Calculated properties

At the r2SCAN+rVV10 level, NiIrSe4 (P2/m) shows a ρλ along the worst axis of 49.1 ×10⁻¹⁶ Ω m².